Compound & Space group & System & Method & Result & experiment \\
\hline
GaAl3As2Sb2 & P3m1 & - & r2SCAN & unit cell dimension a 4.180 Å; length of lattice vector c 13.79 Å & - \\
Cu2SnCl6 & R3 & lead dopant on a copper site (PbCu) (site 2 of 2), 1 in 8 & r2SCAN+D3(BJ) & unit cell dimension a 6.439 Å; length of lattice vector c 18.33 Å; average nearest-neighbor distance at the 3-coordinate dopant site 2.848 Å; change in average atomic volume 6.600 % & - \\
Sc3Te2S2 & P-1 & - & r2SCAN & unit cell dimension a 3.809 Å; b lattice parameter 6.617 Å; length of lattice vector c 6.982 Å & - \\
NiSi & - & (001) surface slab, about 8 Å thick & PBEsol & unit cell dimension a 3.353 Å; b lattice parameter 5.117 Å; average nearest-neighbour interatomic distance 2.253 Å; geometric thickness (center to center of the outermost atoms) 6.773 Å & - \\
LaZrTaN3 & P2_1/m & - & r2SCAN & unit cell dimension a 5.803 Å; b lattice parameter 3.317 Å; length of lattice vector c 8.566 Å & - \\
AlN & Fm-3m & antimony dopant on an aluminum site (SbAl), 1 in 27 & r2SCAN & unit cell dimension a 4.089 Å; average nearest-neighbor distance at the 6-coordinate dopant site 2.214 Å; change in average atomic volume 3.811 % & - \\
AgNCO & P2_1/m & bromine dopant on an oxygen site (BrO), 1 in 8 & r2SCAN+D3(BJ) & unit cell dimension a 3.604 Å; b lattice parameter 5.883 Å; length of lattice vector c 5.699 Å; avg. dopant–NN distance 2.692 Å; change in average atomic volume 3.338 % & - \\
AgCu2Al2 & P4/mbm & - & r2SCAN & unit cell dimension a 7.178 Å; length of lattice vector c 2.748 Å & - \\
ordered Sn0.25Si0.25Ge0.5 & P-4m2 & lead dopant on a silicon site (PbSi) (site 2 of 2), 1 in 6 & r2SCAN & unit cell dimension a 4.165 Å; length of lattice vector c 17.71 Å; average nearest-neighbor distance at the 4-coordinate dopant site 2.686 Å; change in average atomic volume 3.172 % & - \\
Mg2MnO3 & Immm & Al substituting for Mn, 1 in 6 & r2SCAN & unit cell dimension a 2.997 Å; b lattice parameter 4.294 Å; length of lattice vector c 9.068 Å; average nearest-neighbor distance at the 6-coordinate dopant site 1.978 Å; change in average atomic volume -1.084 % & - \\
Sr3Mg4Au4 & Immm & - & r2SCAN & unit cell dimension a 4.330 Å; b lattice parameter 8.292 Å; length of lattice vector c 15.34 Å & - \\
CdZn2Te3 & Cc & Hg substituting for Cd, 1 in 6 & r2SCAN & unit cell dimension a 7.660 Å; b lattice parameter 13.30 Å; length of lattice vector c 7.644 Å; average nearest-neighbor distance at the 4-coordinate dopant site 2.833 Å; change in average atomic volume 0.024 % & - \\
zircon-type LuVO4 & I4_1/amd & silver dopant on a vanadium site (Ag_V), 25% Ag & HSE06 & unit cell dimension a 7.038 Å; length of lattice vector c 6.378 Å; average nearest-neighbor distance at the 4-coordinate dopant site 1.884 Å; change in average atomic volume 2.759 % & - \\
NiAs-type MoN & P63/mmc & - & r2SCAN & unit cell dimension a 2.846 Å; length of lattice vector c 5.677 Å; mass density 9.169 g/cm3; average nearest-neighbour interatomic distance 2.171 Å; average nearest-neighbor distance around Mo (CN = 6) 2.171 Å & MoN (hexagonal): density 9.18 g/cm³ (theoretical density) \\
ordered In0.875Al0.125 & Fm-3m & thallium dopant on an indium site (TlIn) (next to 12 In), 1 in 28 & r2SCAN & unit cell dimension a 9.322 Å; average nearest-neighbor distance at the 12-coordinate dopant site 3.327 Å; change in average atomic volume 0.669 % & - \\
Mn3Pt12Ga & P4/mmm & iridium dopant on a platinum site (IrPt) (site 3 of 5), 8.33% Ir & PBEsol & unit cell dimension a 3.859 Å; length of lattice vector c 15.55 Å; average nearest-neighbor distance at the 12-coordinate dopant site 2.715 Å; change in average atomic volume -0.575 % & - \\